Task: estimate the r2SCAN ΔSCF on r2SCAN+rVV10 geometries result for a C atom (in C6H18HfN3; bonded to 3 H and N; one of 6 alike) of reacted Hf(NMe2)4 (split into C6H18HfN3 (on Hf and O) and C2H7N (with H from the slab, with no bond to the surface)) on hydroxylated monoclinic HfO₂(1̄11) surface (2.3 terminal OH/nm², 2.3 bridging OH/nm²) (coverage 0.76 per nm²) (remark: not checked against measurements; other products may be lower).
Answer: core-level C 1s binding-energy shift (relative to C bonded to 3 H and N in gaseous Hf(NMe2)4, a mean over 8 such atoms) -0.29 eV, initial-state part of the C 1s shift (relative to C bonded to 3 H and N in gaseous Hf(NMe2)4, a mean over 8 such atoms) 0.56 eV and final-state (screening) part of the C 1s shift (relative to C bonded to 3 H and N in gaseous Hf(NMe2)4, a mean over 8 such atoms) -0.85 eV

Q: What does PBEsol ΔSCF on r2SCAN+rVV10 geometries give for a C atom (bonded to 3 H and O; C-O 1.40 Å) of intact adsorbed Al(OMe)3 on adsorbate-free Cu (111) facet (coverage 1.14 per nm²) (remark: not checked against measurements)?
A: The core-level C 1s binding-energy shift (relative to C bonded to 3 H and O in gaseous Al(OMe)3, after adding the adsorbate-free surface's work function) is -1.60 eV.

Q: What does PBEsol ΔSCF on r2SCAN+rVV10 geometries give for a C atom (bonded to H, O and 2 C) of intact adsorbed AlMe2(OiPr) on clean (1̄11) face of ZrO₂ in the monoclinic phase (coverage 0.75 per nm²) (remark: not checked against measurements)?
A: The core-level C 1s binding-energy shift (relative to C bonded to H, O and 2 C in gaseous AlMe2(OiPr)) is -0.38 eV.

Task: estimate the PBEsol ΔSCF on r2SCAN+rVV10 geometries result for a C atom (in a molecule with no bond to the surface; bonded to 2 H, O and C; one of 3 alike) of intact adsorbed (3-aminopropyl)triethoxysilane on SiO₂(101) (α-cristobalite, single SiOH: 4.9 nm⁻²) (coverage 0.61 per nm²) (remark: not checked against measurements).
Answer: core-level C 1s binding-energy shift (relative to C bonded to 2 H, O and C in gaseous APTES) 0.34 eV